DFT results

alpha-quartz silica [P3221], defect pair of a missing oxygen atom and hydrogen in an interstitial position, N↑ − N↓ equivalent to 1 μB at q = 0 and 0 μB at q = -1, higher-lying local minimum at q = 0 / DFT-r2SCAN (remark: one charge is never the lowest (negative U); one vibration describes it poorly; the carrier moves to other atoms on the way, and a lower barrier may exist; such barriers missed their lab check, and real ones can be far lower) / Marcus capture barrier (hole capture at charge -1) 0.43 eV
initially bare W(110), then modified (added Cl: 14.2 per nm²), recoil ejection of Cl from the surface, kick along the outward normal to the Cl atom, which has 1 Cl-W bond to the surface and is outermost, 0.85 nm² cell at 0 K, one trajectory after a recoil of 4.749 eV / r²SCAN molecular dynamics / kinetic energy of the Cl along the normal (at 10.28 fs) 4.06 eV / kinetic energy of the Cl along the normal (at 22.55 fs) 2.81 eV / kinetic energy of the Cl along the normal (at 37.29 fs) 1.79 eV / kinetic energy of the Cl along the normal (at 55.07 fs) 1.15 eV / kinetic energy of the Cl along the normal (at 75.74 fs) 0.83 eV / kinetic energy of the Cl along the normal (at 102.5 fs) 0.66 eV